First-principles data

Q: What does LDA give for Au6Mg4CaBa (space group I4/mmm) (remark: doubtful: it includes the strain energy of another functional's geometry)?
A: The excess enthalpy over a mechanical mixture of P4/mmm CaMg2Au3 and P4/mmm BaMg2Au3 is 29.57 meV atom⁻¹.